Calculations on Co1 Mn1 Rh1 Si1 in F-43m, #216 (-3% biaxial strain in the (001) plane, other dimensions held) with HSE06 yield a total magnetic moment per atom of 1.25 Bohr magnetons per atom.

Calculations on Ba1 Mn2 P1 Sb1 in I4mm, #107 (spins alternating (001) planes) with MVS yield a total magnetic moment per atom of 0.00 Bohr magnetons per atom.

With PBEsol, we obtain for Al1 C3 Cr2 Ta2 in P6₃/mmc, #194 (+1% biaxial strain in the (0001) plane) a total magnetic moment per atom of 0.25 Bohr magnetons per atom.

With r²SCAN, we obtain for Co7 Ni2 Ru1 in P3m1, #156 a total magnetic moment per atom of 1.38 Bohr magnetons per atom.